DFT results

With r2SCAN, we obtain for Ti4SnSbN2 (P-6m2) a plasma frequency of 4.44 eV, a rms Fermi velocity of 4.16 ×10⁵ m/s, a resistivity times mean free path of 11.6 ×10⁻¹⁶ Ω m², a lowest plasma frequency of 2.77 eV, a highest plasma frequency of 5.08 eV and a resistivity times mean free path along best axis of 8.81 ×10⁻¹⁶ Ω m².
With r2SCAN with spin–orbit coupling, we obtain for rhombohedral Na$_{2}$SrAg$_{2}$Sb$_{2}$ (R-3m) a valence spin splitting of 0.00 meV, a valence spin splitting coefficient α of 0.00 eV Å, a conduction spin splitting of 0.00 meV and a conduction spin splitting coefficient α of 0.00 eV Å.
Calculations on tetragonal TiNbPt$_{2}$ (P4/mmm) with r2SCAN yield a sizes of spin moments (with spin-orbit coupling, Ti) of 0.60 μB and a net spin moment (with spin-orbit coupling) of 0.69 μB per formula unit.
Calculations on tetragonal Sc$_{2}$Pd$_{9}$Sn (P4/mmm) with r2SCAN yield a states at Fermi level with spin-orbit coupling of 0.48 per eV per atom.
With r2SCAN, we obtain for hexagonal Sc$_{3}$Zr$_{3}$NiTe$_{2}$ (P-62m) an electrons per atom (filled shells, Te 5s) of 1.6, a band centre from the Fermi level (filled shells, Te 5s) of -12.78 eV, an electrons per atom (filled shells, Te 5p) of 4.4 and a band centre from the Fermi level (filled shells, Te 5p) of -4.64 eV.
Calculations on orthorhombic MgZr$_{2}$In$_{5}$ (Pbam) with r2SCAN yield an elastic constant (C44) of 43.1 GPa, an elastic constant (C55) of 42.0 GPa and an elastic constant (C66) of 36.5 GPa.
With r2SCAN, we obtain for tetragonal NdRuSi$_{3}$ (I4mm) a plasma frequency of 4.41 eV, a rms Fermi velocity of 6.16 ×10⁵ m/s, a resistivity times mean free path of 16.8 ×10⁻¹⁶ Ω m², a lowest plasma frequency of 4.00 eV, a highest plasma frequency of 5.12 eV and a resistivity times mean free path along best axis of 12.3 ×10⁻¹⁶ Ω m².
With r2SCAN+rVV10, we obtain for monoclinic C$_{8}$H$_{12}$CaN$_{2}$O$_{8}$ (P2$_{1}$/c) an energy above hull of 129 meV/atom, a cohesive energy of 4.85 eV/atom and a density of 1.87 g/cm³.
With r2SCAN, we obtain for La2Pd3PtSn4 (P-4m2) an electrons per atom (filled shells, Pt 5d) of 9.1, a band centre from the Fermi level (filled shells, Pt 5d) of -3.33 eV, an electrons per atom (filled shells, Sn 5s) of 1.4, a band centre from the Fermi level (filled shells, Sn 5s) of -7.74 eV, an electrons per atom (filled shells, Sn 5p) of 2.7 and a band centre from the Fermi level (filled shells, Sn 5p) of -2.99 eV.
With r2SCAN, we obtain for tetragonal LaPtAl$_{2}$Si (I4mm) a states at the Fermi level of 0.25 per eV per atom.
With r2SCAN with spin–orbit coupling, we obtain for SbAsTe3 (Pnma) a valence spin splitting of 0.00 meV, a valence spin splitting coefficient α of 0.00 eV Å, a conduction spin splitting of 0.00 meV and a conduction spin splitting coefficient α of 0.00 eV Å.
Calculations on orthorhombic BaThS$_{3}$ (Pnma) with r2SCAN+rVV10 yield a mean Bader charge (Ba) of 1.48 e, a mean Bader charge (Th) of 2.37 e and a mean Bader charge (S) of -1.28 e.
Calculations on NaBaP (P-62m) with r2SCAN+rVV10 yield a quadrupole coupling size (Ba) of 67.9 MHz and a highest NQR line (Ba) of 34.0 MHz.
With r2SCAN+U, we obtain for monoclinic Li$_{3}$MnRhO$_{6}$ (C2) a theoretical band gap of 0.17 eV.
Calculations on orthorhombic RuPdZnSn (Pmmm) with r2SCAN yield a field gradient Vzz (Sn) of -12.6 ×10²¹ V/m² and a field gradient's asymmetry (Sn) of 0.61.
Calculations on monoclinic K$_{2}$LaAcO$_{4}$ (P2/m) with r2SCAN yield an electron mass (at 8° from [101]) of 0.53 m_e, an electron mass (along b) of 0.64 m_e and an electron mass (at 8° from [10−1]) of 0.76 m_e.
With r2SCAN, we obtain for tetragonal TaGa$_{2}$Al (I4/mmm) a nearest neighbours (Ga–Ga) of 2.69 Å and a nearest neighbours (Ta–Al) of 2.69 Å.
With r2SCAN, we obtain for tetragonal Pt$_{5}$SiSb (P4/mmm) an electrons per atom (filled shells, Sb 5p) of 3.1 and a band centre from the Fermi level (filled shells, Sb 5p) of -5.72 eV.
Calculations on triclinic Na$_{2}$Mg$_{5}$(PO$_{4}$)$_{4}$ (P-1) with r2SCAN yield an elastic constant (C11) of 171 GPa, an elastic constant (C12) of 49.4 GPa, an elastic constant (C13) of 45.2 GPa, an elastic constant (C22) of 187 GPa, an elastic constant (C23) of 53.0 GPa and an elastic constant (C33) of 160 GPa.
With r2SCAN, we obtain for manganese gold nitride (Mn7AuN2) (P4/mmm) a states at the Fermi level of 0.28 per eV per atom.
With r2SCAN, we obtain for Li2Ga2GeS6 (Fdd2) a volume of 21.8 Å³ per atom.
Calculations on Sr2CoH5 (I4mm) with r2SCAN yield a r2SCAN gap without the coupling of 0.44 eV.
Calculations on trigonal BaAlIrO$_{6}$ (P312) with r2SCAN yield a nearest neighbours (Al–O) of 1.90 Å, a nearest neighbours (Ir–O) of 1.90 Å and a nearest neighbours (Ba–O) of 2.69 Å.
With r2SCAN, we obtain for tetragonal Ni$_{12}$Al$_{3}$Ge (P4/mmm) an electrons per atom (filled shells, Ge 4p) of 3.0 and a band centre from the Fermi level (filled shells, Ge 4p) of -4.99 eV.